Simulation summary

| crystal | space group | system | functional | remark | result |
|---|---|---|---|---|---|
| monoclinic MnSnSe₄ | C2/m, #12 | - | MACE-MPA-0 (machine-learned potential) | doubtful: it includes the strain energy of another functional's geometry | formation enthalpy -0.4 eV per atom |
| orthorhombic SrScCuTe₃ (110) surface | Cmcm, #63 | 4.0 Å thick | SevenNet-l3i5 (machine-learned potential) | - | specific surface energy 0.4 J m-2 |
| trigonal SrNiTeO₆ | P312, #149 | Srᵢ⁰, supercell of 27 atoms | r²SCANh | - | calculated ε(lowest unoccupied) − ε(highest occupied) 0.793 eV; net spin magnetic moment per cell 2 Bohr magnetons; highest spin magnetic moment among all atomic sites 0.897 Bohr magnetons |
| tetragonal La₃Ag₂Zn (110) surface | P4/mmm, #123 | 10.6 Å thick | r²SCAN+SOC | - | specific surface energy 0.8 J m-2 |
| monoclinic Y₅HfP₆ | C2/m, #12 | - | r2SCAN | - | closest atom–atom distance 2.699 Å |
| MgZn3Se3Te | Amm2 | neutral Mg vacancy, 32-atom cell, from the pure elements | r2SCAN | - | defect formation energy 4.8 eV |
| tetragonal MgLaGa₂Al (100) surface | I4̄m2, #119 | 10.8 Å thick | HSE06 | - | work function φ 3.9 eV |
| tetragonal Sc₂Zr₂BiAs | I4mm, #107 | Zr_Sc⁰ (9-fold site), relative to the pure elements, supercell of 30 atoms | PET-MAD-S 1.6 (machine-learned potential) | - | defect formation energy 0.3 eV |
| monoclinic SrGa₄O₇ | C2/c, #15 | S_O (site 1 of 4), 1/14 substitution | HSE06 | - | calculated largest spacing between adjacent energy levels near the Fermi level 3.083 eV; calculated ε(lowest unoccupied) − ε(highest occupied) 3.083 eV |
| orthorhombic Zr₂TiN | Immm, #71 | - | PBEsol | - | softest optical mode frequency at q = 0 (negative if unstable) 169.8 cm-1 |
| tetragonal Sc₂AsSe | P4/mmm, #123 | - | LDA | - | density of states within about 0.4 eV of the Fermi energy 0.404 states/eV per atom |
| tetragonal V₄Mo₅ (110) surface | I4/mmm, #139 | 19.4 Å thick | PBEsol | - | specific surface energy 3.0 J m-2 |